crystal & symmetry & system & theory & remark & defect formation energy with EF halfway between the VBM and CBM [eV] \\
\hline
triclinic Bi₂₅GaO₃₉ & P1 & Bi(Ga), in the growth regime where the defect forms most readily & r2SCAN with HSE06 band edges & further charges may be stable & 1.16 \\
R-Nb₂O₅ & C2/m & Cr(Nb), in the growth regime where the defect forms most readily & r2SCAN with HSE06 band edges & - & 1.61 \\
monoclinic Na₅Hf₂F₁₃ & C2/m & Nb(Hf), in the growth regime where the defect forms most readily & r2SCAN with HSE06 band edges & - & -0.94 \\
forsterite (Mg₂SiO₄) & - & Si(Mg), 4c site (0.22, 0.25, 0.49), most favorable growth conditions for this defect & r2SCAN with HSE06 band edges & further charges may be stable & 1.30 \\
scheelite-type KIO₄ & - & Kᵢ, reservoirs: phases into which the host would decompose & r2SCAN with HSE06 band edges & further charges may be stable & 0.82 \\
cubic HfV₂O₇ & Pa-3 & Co(Hf), in the growth regime where the defect forms most readily & r2SCAN with HSE06 band edges & further charges may be stable & 2.05 \\
pucherite (BiVO₄) & - & Si(V), in the growth regime where the defect forms most readily & r2SCAN with HSE06 band edges & - & 0.69 \\
In4Sn3O12 & P1 & interstitial In, in the growth that favours it most & r2SCAN with HSE06 band edges & further charges may be stable & -0.64 \\